Computed values

Crystal & Space group & Case & Method & Result \\
\hline
TaNb$_6$MoC$_4$ (tantalum niobium molybdenum carbide) & P3m1 & neutral missing C atom (v$_\text{C}$) (site 2 of 4), 48-atom cell & HSE06 & density of states within about 0.4 eV of the Fermi level 0.350 states/eV per atom \\
Pt-Ni-Cu-Al compound Pt$_2$Ni$_3$CuAl$_6$ & Amm2 & Au atom occupying a Pt lattice site (Au$_\text{Pt}$) (next to 8 Al, 1 Cu, 1 Ni and 4 Pt), 1 in 4 & optB88-vdW & density of states within about 0.4 eV of the Fermi level 0.301 states/eV per atom \\
Ti$_7$RhAl$_4$C$_4$ (titanium rhodium aluminum carbide) & P$\bar{3}$m1 & middle pair & GGA-PBEsol & density of states within about 0.4 eV of the Fermi level 0.471 states/eV per atom; interaction energy of the pair (negative for attraction) -0.258 eV \\
ordered ScTe$_{0.5}$Se$_{0.5}$ & R3m & P atom occupying a Te lattice site (P$_\text{Te}$), 1 in 7 & GGA-PBEsol & density of states within about 0.4 eV of the Fermi level 0.392 states/eV per atom \\
Mg-Sc-Zn compound Mg$_3$ScZn$_8$ & P3m1 & - & HSE06 & density of states within about 0.4 eV of the Fermi level 0.285 states/eV per atom \\
Pd-Cu-Zn compound Pd$_9$Cu$_2$Zn & P4/mmm & Cd atom occupying a Zn lattice site (Cd$_\text{Zn}$), 1 in 4 & rMS-RPBEl & density of states within about 0.4 eV of the Fermi level 0.892 states/eV per atom \\
ordered SrNi$_2$Mg$_{2.5}$Zn$_{0.5}$ & Cmmm & - & r²SCAN & density of states within about 0.4 eV of the Fermi level 0.530 states/eV per atom; shear modulus (Hill average) 28.83 GPa; Young's modulus (Hill average) 73.52 GPa; Poisson's ratio (Hill average) 0.275; longitudinal speed of sound in a polycrystal 4.721 km/s; transverse speed of sound in a polycrystal 2.630 km/s \\
Ni-Ag-Sn compound NiAg$_{11}$Sn$_4$ & Pmm2 & Bi atom occupying a Sn lattice site (Bi$_\text{Sn}$) (site 1 of 4), 1 in 8 & SOGGA & density of states within about 0.4 eV of the Fermi level 0.333 states/eV per atom \\
IrGe$_4$ (iridium germanide) & C2/c & - & GGA-PBEsol & density of states within about 0.4 eV of the Fermi level 0.333 states/eV per atom \\
Ca-Rh-In compound CaRhIn$_4$ & Pmma & - & HSE06 & density of states within about 0.4 eV of the Fermi level 0.222 states/eV per atom \\
TiPd12Sn3 & P4/mmm & Sb substituting for Sn (site 2 of 2), 1 in 6 & vdW-DF-cx & density of states within about 0.4 eV of the Fermi level 0.342 states/eV per atom \\
Ca-V-Ir compound Ca$_2$VIr$_3$ & P6$_3$/mmc & - & HSE06 & density of states within about 0.4 eV of the Fermi level 0.494 states/eV per atom \\
ordered Sr$_{0.5}$Ca$_{0.5}$Pd$_2$In & P$\bar{6}$m2 & neutral missing In atom (v$_\text{In}$), 32-atom cell & GGA-PBEsol & density of states within about 0.4 eV of the Fermi level 0.439 states/eV per atom \\
monteponite (CdO) & - & As atom occupying a Cd lattice site (As$_\text{Cd}$), 1 in 16 & r²SCAN & density of states within about 0.4 eV of the Fermi level 0.047 states/eV per atom \\
NbVW$_2$O$_{10}$ (niobium vanadium tungsten oxide) & C2 & - & r²SCAN & density of states within about 0.4 eV of the Fermi level 0.148 states/eV per atom; spin polarisation near the Fermi level 96.38 % \\
LiUFe$_4$P$_4$ (lithium uranium iron phosphide) & Cmmm & S atom occupying a P lattice site (S$_\text{P}$) (site 1 of 2), 8.33% S & r²SCAN & density of states within about 0.4 eV of the Fermi level 0.673 states/eV per atom \\